{"compound": "Me-amd* + BH* formation from BHN(C(CH3)(NCH3))(CH3)* on a (10-11)-oriented Ru surface", "system": "Me-amd: N,N'-dimethylacetamidinate", "method": "harmonic transition-state theory on RPBE//rev-vdW-DF2", "base-10 logarithm of the forward reaction rate constant in s⁻¹ at 200 °C": 6.4, "base-10 logarithm of the forward reaction rate constant in s⁻¹ at 300 °C": 7.8, "base-10 logarithm of the forward reaction rate constant in s⁻¹ at 400 °C": 8.8, "300 °C reverse rate constant per site at unit coverages, log10(k/s⁻¹)": 6.2}
{"compound": "Rh(100): cyclo[CCH(O)CH2CH2CHCHCH2CH2]* → cyclo[CCH(O)CH2CH2CCHCH2CH2]* + H*", "method": "harmonic transition-state theory on RPBE//rev-vdW-DF2", "base-10 logarithm of the forward reaction rate constant in s⁻¹ at 200 °C": 10.1, "base-10 logarithm of the forward reaction rate constant in s⁻¹ at 300 °C": 10.6, "base-10 logarithm of the forward reaction rate constant in s⁻¹ at 400 °C": 11.0, "300 °C reverse rate constant per site at unit coverages, log10(k/s⁻¹)": 8.1}
{"compound": "reaction ZrCl4* + AlH3* → AlH3Cl* + ZrCl3* on Al-terminated D023-ZrAl3(110)", "method": "harmonic transition-state theory on optB88-vdW//rev-vdW-DF2", "remark": "the same calculation in rev-vdW-DF2 missed its lab check on barriers", "log10 of the site-normalized forward rate constant in s⁻¹ at unit coverages, 200 °C": -0.2, "log10 of the site-normalized forward rate constant in s⁻¹ at unit coverages, 300 °C": 2.1, "log10 of the site-normalized forward rate constant in s⁻¹ at unit coverages, 400 °C": 3.8, "300 °C reverse rate constant per site at unit coverages, log10(k/s⁻¹)": 9.1}
{"compound": "cleavage reaction N2H4(a) → 2 NH2(a) on the N(CH3)2-covered Mo(110) facet (4.5 N(CH3)2 per square nanometre)", "system": "1.12 nm² cell", "method": "harmonic transition-state theory on r2SCAN+rVV10//rev-vdW-DF2", "remark": "the same calculation in rev-vdW-DF2 missed its lab check on clean surfaces' barriers; the layer rearranges into a higher form than its reference, and a lower one may exist; the barrier may be too high, as the path starts above the reactants' lowest state", "base-10 logarithm of the forward reaction rate constant in s⁻¹ at 200 °C": 3.5, "base-10 logarithm of the forward reaction rate constant in s⁻¹ at 300 °C": 5.1, "base-10 logarithm of the forward reaction rate constant in s⁻¹ at 400 °C": 6.2, "300 °C reverse rate constant per site at unit coverages, log10(k/s⁻¹)": -21.9}
{"compound": "loss of one H atom from adsorbed CH3CCHC to the Ir(100) surface, leaving CH2CCHC* and H*", "method": "harmonic transition-state theory on optB88-vdW//rev-vdW-DF2", "remark": "the same calculation in rev-vdW-DF2 missed its lab check on barriers", "base-10 logarithm of the forward reaction rate constant in s⁻¹ at 200 °C": 5.2, "base-10 logarithm of the forward reaction rate constant in s⁻¹ at 300 °C": 6.5, "base-10 logarithm of the forward reaction rate constant in s⁻¹ at 400 °C": 7.5, "300 °C reverse rate constant per site at unit coverages, log10(k/s⁻¹)": 5.4}
{"compound": "surface reaction AlH(CH3)2Cl* + RuCl(CO)3* ⟶ Al(CH3)2Cl* + RuHCl(CO)3* on the Al/Ru-terminated RuAl(110) slab", "method": "harmonic transition-state theory on r2SCAN+rVV10//rev-vdW-DF2", "remark": "the same calculation in rev-vdW-DF2 missed its lab check on barriers; the path's real top is probably higher; only an estimate, as no saddle converged; the slab's lower magnetic state isn't used", "log10 of the site-normalized forward rate constant in s⁻¹ at unit coverages, 200 °C": -10.2, "log10 of the site-normalized forward rate constant in s⁻¹ at unit coverages, 300 °C": -6.0, "log10 of the site-normalized forward rate constant in s⁻¹ at unit coverages, 400 °C": -3.0, "300 °C reverse rate constant per site at unit coverages, log10(k/s⁻¹)": -4.8}
{"compound": "reaction Al(CH3)2Cl* → Al(CH3)2* + Cl* on Al-terminated θ-CuAl2(001) precovered with 1.1 iPr-amd per nm²", "system": "1.83 nm² cell, iPr-amd: N,N'-diisopropylacetamidinate", "method": "harmonic transition-state theory on optB88-vdW//rev-vdW-DF2", "remark": "the same calculation in rev-vdW-DF2 missed its lab check on clean surfaces' barriers; may be too fast, as any rise to the separated fragments isn't counted", "base-10 logarithm of the forward reaction rate constant in s⁻¹ at 200 °C": 10.6, "base-10 logarithm of the forward reaction rate constant in s⁻¹ at 300 °C": 11.0, "base-10 logarithm of the forward reaction rate constant in s⁻¹ at 400 °C": 11.3, "log10(sr) at 300 °C, with sr the reactive sticking coefficient without blocking by the layer": 0.0}
{"compound": "transfer of one chlorine atom from SiH3Cl* to the surface, leaving SiH3*, on NiSi(111) (Ni/Si-terminated, 8.6 preadsorbed CO/nm²)", "system": "1.16 nm² cell", "method": "harmonic transition-state theory on optB88-vdW//rev-vdW-DF2", "remark": "the same calculation in rev-vdW-DF2 missed its lab check on clean surfaces' barriers; the surface itself rearranges; the barrier may be too high, as the path starts above the reactants' lowest state; the layer rearranges into a higher form than its reference, and a lower one may exist", "base-10 logarithm of the forward reaction rate constant in s⁻¹ at 200 °C": -10.4, "base-10 logarithm of the forward reaction rate constant in s⁻¹ at 300 °C": -6.6, "base-10 logarithm of the forward reaction rate constant in s⁻¹ at 400 °C": -3.9}
{"compound": "reaction Ni(tmeda)Cl2* → NiCl2* + tmeda* on Al/Ni-terminated NiAl(110) precovered with 5.5 C2H5 per nm²", "system": "1.64 nm² cell, tmeda: tetramethylethylenediamine", "method": "harmonic transition-state theory on optB88-vdW//rev-vdW-DF2", "remark": "the same calculation in rev-vdW-DF2 missed its lab check on clean surfaces' barriers; the layer has a lower arrangement that the search missed; the search may have missed a lower arrangement of the layer; DFT didn't follow the whole path; may be too fast, as any rise to the separated fragments isn't counted", "base-10 logarithm of the forward reaction rate constant in s⁻¹ at 200 °C": 6.2, "base-10 logarithm of the forward reaction rate constant in s⁻¹ at 300 °C": 7.5, "base-10 logarithm of the forward reaction rate constant in s⁻¹ at 400 °C": 8.4}
{"compound": "Pt(CH2CHCH2)2* + H* → Pt(CH2CHCH2)* + CH3CHCH2* on Pt(111)", "method": "harmonic transition-state theory on rev-vdW-DF2", "remark": "this method missed its lab check on barriers; the saddle is only one stage's, and another may be higher; DFT didn't follow the whole path", "log10 of the site-normalized forward rate constant in s⁻¹ at unit coverages, 200 °C": 2.6, "log10 of the site-normalized forward rate constant in s⁻¹ at unit coverages, 300 °C": 4.6, "log10 of the site-normalized forward rate constant in s⁻¹ at unit coverages, 400 °C": 6.0, "300 °C reverse rate constant per site at unit coverages, log10(k/s⁻¹)": 4.2}